Calculated properties

At the r2SCAN level, carbon at the Σ3 (111)[1-10] symmetric tilt grain boundary in fcc iridium (0.77 nm² per solute atom) (remark: only its sign was checked against measurements) shows a free-surface minus interface segregation energy per solute atom (Rice-Wang, negative = embrittling), with the most stable site on either fracture surface of -2.38 eV and a Δ(2γ_int), solute at its most stable site on either fracture surface of -0.50 J/m^2.

According to r2SCAN, P at the Σ3 (112)[1-10] symmetric tilt grain boundary in fcc Rh (one solute atom per 0.71 nm²) (remark: only its sign was checked against measurements) has a Rice-Wang change in work of separation per solute atom, solute left in its as-cleaved position (negative if embrittling) of -1.11 eV and a change in work of separation per unit area (solute left in its as-cleaved position) of -0.25 J/m^2.

According to PBEsol, Si substituting for Ru at the coincidence interface of RuAl(110) with N-terminated TiN(111) (solute coverage 1 atom per 1.64 nm², 13:21 coincidence cell, 11.3° rotation, TiN strained 1.7% and -1.2%) (remark: the same calculation in r2SCAN missed its lab check; an idealized interface, with no sites tried inside the TiN) has a Δ(2γ_int) per solute atom in the Rice-Wang model, solute on the TiN fracture surface (negative = embrittling) of -0.89 eV.

At the r2SCAN level, Cu at the coincidence interface of Ir(111) with Ta-terminated WC-type TaN(0001) (one solute atom per 1.02 nm², matched at 16:13 surface cells, rotated by 13.9°, TaN strained by 2.7% and 2.7%) (remark: this method missed its lab check; an idealized interface, with no sites tried inside the TaN; the host has moments that may be an artifact; the conductor would break within itself first) shows a Rice-Wang strengthening energy per solute atom (positive = strengthening, negative = embrittling), solute remaining on the Ir surface of -0.14 eV and a change in work of separation per unit area (solute on the Ir fracture surface) of -0.02 J/m^2.

According to RPBE, O solute at the (11-22)[1-100] symmetrical tilt grain boundary in hcp Ru (0.95 nm² per solute atom) (remark: only its sign in r2SCAN was checked against measurements) has a free-surface minus interface segregation energy per solute atom (Rice-Wang, negative = embrittling), with the most stable site on either fracture surface of -3.76 eV.

According to RPBE, Zn at the Σ5 (001) twist grain boundary in bcc Mo (0.99 nm² per solute atom) (remark: only its sign in r2SCAN was checked against measurements) has a free-surface minus interface segregation energy per solute atom (Rice-Wang, negative = embrittling), with the most stable site on either fracture surface of -1.25 eV.

According to r2SCAN, W-for-Ti substitution at the (113) twin interface in TiSi2 with the C54 structure (1 solute atom per 0.72 nm², axes chosen with a < b < c) (remark: not checked against measurements; the fracture surfaces are metastable) has a free-surface minus interface segregation energy per solute atom (Rice-Wang, negative = embrittling), with the most stable site on either fracture surface of -0.07 eV, a Δ(2γ_int), solute at its most stable site on either fracture surface of -0.02 J/m^2 and an E_seg^FS (substitutional in bulk TiSi2 → lowest-energy site on either fracture surface, negative = bound) of -0.04 eV.

According to RPBE, B interstitial segregant at the (114)[1-10] symmetrical tilt grain boundary in C11b-type MoSi2 (0.81 nm² per solute atom) (remark: not checked against measurements; the fracture surfaces are metastable) has a free-surface minus interface segregation energy per solute atom (Rice-Wang, negative = embrittling), with the most stable site on either fracture surface of -0.70 eV.

At the PBEsol level, substitutional Si on Ru sites at the RuAl(110)/TaN(0001) interface (WC-type TaN, Ta-terminated) (solute coverage 1 atom per 1.51 nm², 6:10 coincidence cell, 24.7° rotation, TaN strained 1.6% and -0.5%) (remark: the same calculation in r2SCAN missed its lab check; an idealized interface, with no sites tried inside the TaN; a lower, rearranged form isn't counted; the conductor would break within itself first) shows a Δ(2γ_int) per solute atom in the Rice-Wang model, solute on the TaN fracture surface (negative = embrittling) of -0.14 eV.

According to RPBE, Ag at the coincidence-type interphase boundary between (111)-oriented Cu and (0001)-oriented, Ta-terminated trigonal Ta2N (solute coverage 1 atom per 0.72 nm², 13:9 coincidence cell, 13.9° rotation, Ta2N strained -1.2% and -1.2%) (remark: the same calculation in r2SCAN missed its lab check; an idealized interface, with no sites tried inside the Ta2N; the conductor would break within itself first) has a Rice-Wang strengthening energy per solute atom (positive = strengthening, negative = embrittling), solute remaining on the Cu surface of -0.30 eV.

At the PBEsol level, Mn at the Σ27(115)[1-10] STGB in fcc Cu (1.00 nm² per solute atom) (remark: only its sign in r2SCAN was checked against measurements) shows a free-surface minus interface segregation energy per solute atom (Rice-Wang, negative = embrittling), with the most stable site on either fracture surface of 0.17 eV.

At the r2SCAN level, interstitial F at the coincidence interface of Si-terminated CoSi2(111) with N-terminated wurtzite AlN(000-1) (one solute atom per 1.10 nm², matched at 9:13 surface cells, rotated by 13.9°, AlN strained by 0.7% and 0.7%) (remark: this method missed its lab check; an idealized interface, with no sites tried inside the AlN; a lower, rearranged form isn't counted; a lower, rearranged form on a fracture surface isn't counted; the conductor would break within itself first; includes a transfer of charge that parted faces wouldn't have) shows a Δ(2γ_int) per solute atom in the Rice-Wang model, solute on the AlN fracture surface (negative = embrittling) of 0.03 eV and a solute-induced change in the work of separation per unit area, with the solute left on the AlN fracture surface of 0.00 J/m^2.